Simulation summary

LaPdZn (space group #62), +2% uniaxial strain along [001]; HSE12s; calculated band gap: 0.00 eV
Bi2WO6 (space group C2/m), -4.5% uniaxial strain along [010], other dimensions held; HSE06 hybrid DFT; calculated band gap: 3.06 eV
LaOs2Ga2C (space group P4/mmm); r2SCAN meta-GGA; density: 11.49 g/cm³; mean distance to the nearest neighbour: 2.347 Å; lattice constant a: 4.139 Å; lattice constant c: 5.659 Å; mean distance from the Ga site to its 5 nearest neighbours: 2.582 Å
Al3CoTi2 (space group #166); SevenNet-l3i5 (machine-learned potential); elastic constant C44: 69.11 GPa; Poisson's ratio (Hill average): 0.277; longitudinal speed of sound in a polycrystal: 7.078 km/s; transverse speed of sound in a polycrystal: 3.932 km/s; elastic Debye temperature: 531.7 K